We ran r²SCAN+D3(BJ)-ATM on Ba4SiGeS4Se4 [Pm, no. 6] and found that its volume is 28.8 Å³/atom.